Simulation summary

NbVCu2Ge4 (space group P4mm, No. 99), neutral interstitial hydrogen atom, 32-atom cell; TM; average DOS within approximately ±0.4 eV of the Fermi level: 0.315 states/eV per atom
PdNi7 (space group Fm-3m), neutral Ni-on-Pd antisite, 32-atom cell; HSE06 hybrid DFT (remark: doubtful: the run may have ended in a false, metastable or unconverged electronic or spin state); average DOS within approximately ±0.4 eV of the Fermi level: 0.330 states/eV per atom; spin polarization near the Fermi level: -44.91 %; net μ_spin per cell: 26.88 μB; largest atomic spin magnetic moment: 1.152 μB
Cu5Si (space group P-62m, No. 189), neutral copper vacancy (next to 10 Cu and 2 Si), 36-atom cell; vdW-DF2; average DOS within approximately ±0.4 eV of the Fermi level: 0.331 states/eV per atom
SrSi2 (space group R-3m); mBEEF; average DOS within approximately ±0.4 eV of the Fermi level: 0.133 states/eV per atom
FeNi7 (space group P4/mmm, No. 123); GGA-PBEsol; average DOS within approximately ±0.4 eV of the Fermi level: 1.228 states/eV per atom; spin polarization near the Fermi level: -57.26 %; largest atomic spin magnetic moment: 2.798 μB
Y4ZnAl3 (space group P4/mmm, No. 123), hafnium substituting for yttrium (next to 4 Al and 4 Zn), 12.5% Hf; DFT-LDA; average DOS within approximately ±0.4 eV of the Fermi level: 0.544 states/eV per atom
Au5Cu4 (space group I4/mmm, No. 139); OFR2; average DOS within approximately ±0.4 eV of the Fermi level: 0.277 states/eV per atom
PtNi3 (space group P6_3/mmc, No. 194), lithium substituting for nickel, 1 in 18; HSE06 hybrid DFT (remark: doubtful: the cells may be in different spin or electronic states, so their differences needn't come from the stated change); average DOS within approximately ±0.4 eV of the Fermi level: 0.307 states/eV per atom; spin polarization near the Fermi level: -40.71 %; net μ_spin per cell: 18.27 μB; largest atomic spin magnetic moment: 1.147 μB